Crystal, Space group, Case, Method, Result
ordered Ta₀.₂₅Nb₀.₇₅Co₂Ga, Pm3̄m, -, PBEsol, energy of mixing from TaCo2Ga and NbCo2Ga in the Fm-3m structure -0.316 meV/atom
1T-VS2, P-3m1, "Fe substituting for V, 11.1% Fe", PBEsol+DMFT, largest lasting moment of a d shell in the paramagnet 0.624 μB; largest instantaneous moment of a d shell 1.860 μB
In₅GaSb₆(1 0 0), C2, thickness t = 20.5 Å, HISS+SOC, calculated smallest direct gap 0.855 eV
NbCo₄Al, F4̄3m, "Ta on the Nb site (TaNb), 1 of 4 replaced", PBEsol, lattice constant a 6.555 Å; mean distance from the doped site to its 16 nearest neighbours 2.746 Å; change in volume per atom -0.040 %